{"compound": "PbS2O3", "space_group": "Pbca", "method": "r2SCAN+rVV10", "electrons per atom (filled shells, Pb 6s)": 2.0, "band centre from the valence band top (filled shells, Pb 6s) [eV]": -5.62, "electrons per atom (filled shells, Pb 6p)": 1.0, "band centre from the valence band top (filled shells, Pb 6p) [eV]": -3.54, "electrons per atom (filled shells, S 3p)": 2.9, "band centre from the valence band top (filled shells, S 3p) [eV]": -2.63}